Calculated properties

| Crystal | Space group | Case | Functional | Remark | Result |
|---|---|---|---|---|---|
| amorphous In-Ga-Zn oxide (In:Ga:Zn = 3:1:1) | - | O atom (neighbours In at 2.05 Å (which has 5 O), In at 2.25 Å (5 O), In at 2.27 Å (5 O), In at 2.32 Å (6 O)), defect-free, quenched sample 1, 1 eV broadening, energy scale calibrated to ZnO's measured peak | r2SCAN with a full core hole | such values missed their lab check; a learned potential made the glass | onset of the O K-edge absorption (where the cross-section reaches 0.25 Mb) 531.51 eV; centroid of the O K-edge absorption (over 528 to 548 eV) 538.17 eV; peak energy of the O K-edge absorption (1st of 3 peaks) 533.2 eV; peak energy of the O K-edge absorption (2nd of 3 peaks) 537.9 eV; peak energy of the O K-edge absorption (3rd of 3 peaks) 546.0 eV |
| reactant-side complex (gas-phase addition, WO₂Cl₂ + CH₃OH → WO(CH₃O)(OH)Cl₂) | - | S = 0 | r2SCAN-D4//ωB97X-D3(BJ) | not checked against measurements | enthalpy at 298 K relative to the separated reactants -52.5 kJ/mol |
| underdense amorphous InGaZnO₄ of density 4.75 g/cm³ | - | Zn atom (bonded to 4 O at 1.93 to 2.17 Å), quenched structure 1, no defects | r2SCAN with semicore states | such values missed their lab check; a learned potential made the glass | quadrupole coupling C_Q of ⁶⁷Zn 50.3 MHz |
| amorphous SiO₂ surface with an OH density of 4.1 nm⁻² | - | HfCl4 adsorbed on a full inhibitor layer of trimethoxy(propyl)silane (bound by Si(nPr)(OMe)3 + H* → SiC5H13O2* + CH4O; 2.8 per nm²), less one molecule per cell,, supercell area 1.45 nm², p_gas = 10 Pa | transition-state theory on r2SCAN+rVV10 | not checked against measurements; one patch of a glass that a learned potential made; the slab has a lower form; with estimated vibrations | log10 of the equilibrium fractional coverage by the intact molecule, ignoring reactions (250 °C) -1.2 |
| clean (0001) surface of ruthenium | - | band of the up-and-down vibration of H bonded to three Ru (one mode per cell) at the reacting site before the step Cl* + H* → HCl (earlier: HCl dissociates at a bond to H), A_cell = 1.0 nm² | r2SCAN+rVV10 | such values missed their lab check in r2SCAN+rVV10 | harmonic wavenumber 1124 cm-1; harmonic wavenumber with D in place of H 795 cm-1 |
| amorphous In-Zn-O with In:Zn = 1:1 | - | Zn atom (bonded to 4 O; 2.53 Å from the defect) at interstitial H (charge -1; as a hydroxyl; nearest metals Zn at 2.5 Å, Zn at 2.6 Å, Zn at 2.7 Å, In at 2.8 Å and Zn at 3.0 Å) | DFT-r2SCAN | such values missed their lab check; a learned potential made the glass; it may ionize in a larger cell; metals trap two of the electrons, and in HSE06 such forms are almost never as stable as charge +1; includes a lasting rearrangement of the glass | quadrupole coupling C_Q of ⁶⁷Zn 17.0 MHz; field-gradient asymmetry η 0.62 |
| O/Al(100) with 9.4 O atoms nm⁻² adsorbed on the originally clean surface | - | reaction H2O(g) → O(surface) + H2(g), A = 1.27 nm² per surface cell | rev-vdW-DF2//r2SCAN+rVV10 | r2SCAN+rVV10 missed its lab check; a rebuilt layer, which a real surface needn't reach | mean reaction energy (from zero up to this coverage) -2.39 eV |
| fluorine at the coincidence-lattice interface of rhodium (111) with the nitrogen-terminated (0001) face of WC-type TaN | - | solute replacing Rh, d = 2.8 Å from the interface plane, solute density 1/1.00 nm⁻², coincidence cell 16:13, twist 13.9°, ε(TaN) = 1.5%, 1.5% | DFT-r2SCAN | not checked against measurements; an idealized interface, with no sites tried inside the TaN | segregation energy from a substitutional site in bulk Rh (negative if bound) -0.46 eV |
| non-crystalline In–Ga–Zn oxide with [In]:[Ga]:[Zn] = 3:1:2 | - | In atom (bonded to 6 O at 2.06 to 2.32 Å), quenched structure 7, no defects | DFT-r2SCAN | such values missed their lab check, which had only other elements; a learned potential made the glass; the sign means little, as η is near 1 | quadrupole coupling C_Q of ¹¹⁵In 216 MHz; field-gradient asymmetry η 0.97 |
| scandium trialuminide | Pm3̄m | freestanding nanowire (growth direction [100], diameter 0.92 nm), 16 atoms/cell, cell formula Al₁₂Sc₄ | PBEsol on rescaled r2SCAN geometries | not checked against measurements | excess energy over the bulk crystal (0 K) 0.828 eV/atom; excess energy per nominal surface area (0 K) 1.81 J/m² |
| (110) face of bare molybdenum | - | ordered monolayer of the carboxylic acid C13H10O2 (R-COOH → RCOO* + ½ H2, R = biphenyl-4-yl), 4.77 molecules per square nanometre, with 2 in the computational cell | r2SCAN+rVV10 on rev-vdW-DF2 geometries | not checked against measurements | reaction energy per molecule (from the uncoated surface and the gas, negative if favourable) -2.97 eV; work function of the uncoated surface 4.76 eV |
| gaseous Mg(iPr-amd) | - | name: (N,N'-diisopropylacetamidinato)magnesium | r2SCAN-D4//ωB97X-D3(BJ) | not checked against measurements | vertical ionization energy 5.89 eV; adiabatic ionization energy 5.75 eV; vertical electron affinity 0.26 eV; adiabatic electron affinity 0.41 eV; anion vertical detachment energy 0.51 eV |
| carborundum | P6₃mc | substitutional Cu on the Si site at the Si-core 30° Shockley partial in the basal plane, 4H polytype, Burgers vector 1/3⟨1-100⟩, line along ⟨11-20⟩, glide plane (0001), core structure: glide set, with its core atoms paired along the line, one defect per 12.3 Å of line | DFT-r2SCAN | not checked against measurements | transition level above the bulk valence band (+1/0, at the core) 0.53 eV; transition level above the bulk valence band (0/-1, at the core) 1.36 eV; transition level above the bulk valence band (+1/0, in the bulk) 0.02 eV; transition level above the bulk valence band (0/-1, in the bulk) 0.97 eV; transition level above the bulk valence band (-1/-2, in the bulk) 1.63 eV; transition level above the bulk valence band (-2/-3, in the bulk) 2.35 eV |
| reaction Co(CH2CHCH2)(CO)3* → Co(CH2CHCH2)(CO)2* + CO* on Co/Si-terminated CoSi(100) precovered with 3.8 CO per nm² | - | lateral cell area: 1.56 nm² | RPBE//rev-vdW-DF2 | the barrier may be too high, as the path starts above the reactants' lowest state; an earlier saddle may be higher; the clean surface's value is doubtful; the clean surface's cell may differ in width | energy of the transition state less that on the clean surface, both relative to the gas 0.28 eV |
| atomic F adsorbed on amorphous HfO2 with 6.7 F per nm² | - | adsorbate density 0.84 nm^-2 | rev-vdW-DF2//r2SCAN+rVV10 | not checked against measurements; one small patch, and a learned potential made the glass; the surface is metastable, as it has a lower form | adsorption energy (negative if bound) -3.02 eV; adsorption energy (against half a free F2 molecule) -1.84 eV |
| the gas-phase dissociative ionization e⁻ + Ir(iPr-amd) → Ir⁺ + iPr-amd + 2 e⁻ | - | iPr-amd: N,N'-diisopropylacetamidinato | B2GP-PLYP-D3(BJ)//ωB97X-D3(BJ) | not checked against measurements; a ground state's spin is unsure | thermochemical threshold energy at 0 K 12.30 eV |
| Mo(HF)NF* dissociation to MoNF* + HF* on β-Mo₂N(001) (Mo/N termination) | - | - | harmonic transition-state theory on r2SCAN+rVV10//rev-vdW-DF2 | the same calculation in rev-vdW-DF2 missed its lab check on barriers; no saddle, as the path falls straight to the products | log10 of the forward rate constant in s⁻¹ (200 °C) 11.2; log10 of the forward rate constant in s⁻¹ (300 °C) 11.5; log10 of the forward rate constant in s⁻¹ (400 °C) 11.7 |
| gas-phase reaction HMe-amd → CH3NC(CH3)NCH2 + H2 | - | HMe-amd: N,N'-dimethylacetamidine | r2SCAN+rVV10//PBE0-D3(BJ) | not checked against measurements | reaction enthalpy at 298 K 141.0 kJ/mol |
| gas-phase fragmentation of precursor ion [CHClBrI]⁻ (a loose complex) to product ion [CHClBr]⁻ by neutral loss of I | - | - | ωB97M-V//ωB97X-D3(BJ) | not checked against measurements | dissociation energy at 0 K 1.80 eV |
| Ca/Si co-substituted AlN in the layered hexagonal phase, kept flat, with cation-site fractions of 8.33% and 8.33%, respectively | - | zero external stress, random alloy modelled by one Al₄₀Ca₄Si₄N₄₈ SQS | r2SCAN+rVV10 | not checked against measurements | lattice constant a 3.340 Å; lattice constant c 4.181 Å |
| the aqueous cleavage of the Si-O bond of Si(OSiH3)(OH)2-OSiH3 (a cluster model of SiO2) by water (helped by acetic acid) | - | 3 further explicit waters, etchant at 1 mol/L, associative path | LC-ωPBE-D3(BJ)/SMD//B3LYP-D4 | this method missed its lab check | Gibbs energy of the reactant complex relative to the separated reactants (25 °C) 13.5 kJ/mol; Gibbs energy of the first transition state relative to the separated reactants (Si-O forms, 25 °C) 62.1 kJ/mol; Gibbs energy of the first intermediate relative to the separated reactants (adduct, 25 °C) 53.4 kJ/mol; Gibbs energy of the second intermediate relative to the separated reactants (adduct, 25 °C) 77.9 kJ/mol; Gibbs energy of the third intermediate relative to the separated reactants (adduct, 25 °C) 74.5 kJ/mol; Gibbs energy of the product complex relative to the separated reactants (25 °C) 31.5 kJ/mol |
| isolated slab of 6 cation layers cleaved from bulk Fm-3m fluorite CeO₂ parallel to (100) | - | after adsorption of 2 H₂O per 29 Å² on each of the two surfaces | r2SCAN+rVV10 | this method missed its lab check | surface energy (mean of both faces, relative to the crystal and free H2O at 0 K) 0.0 J/m2; energy change from the bare film (per H2O taken up, negative if favorable) -1.762 eV |
| t-HfO₂:Sr (P42/nmc) with 6.25% Sr on the cation sublattice and 3.12% charge-compensating V_O on the O sublattice | - | in-plane cell vectors of the polar phase's (111) plane scaled by -2% biaxial strain, own orientation of lowest energy, one special quasi-random Hf₃₀Sr₂O₆₂ cell | DFT-PBEsol | not checked against measurements; the tetragonal cell is distorted, and is tetragonal only on average | mean optical permittivity 5.01 |
| clean (100)-oriented MgO surface | - | surface O atom (bonded to 5 Mg, and to Al of the adsorbate; 0.2 Å above the adsorbate-free surface's top heavy atom) beside intact adsorbed AlMe3, 0.71 nm⁻² coverage | PBEsol ΔSCF on r2SCAN+rVV10 geometries | its lab check passed, but had no case like this | core-level O 1s binding energy (from the vacuum level of the adsorbate-free surface, calibrated to one measured line) 534.86 eV; core-level O 1s binding-energy shift (relative to the substrate's own line) 0.82 eV |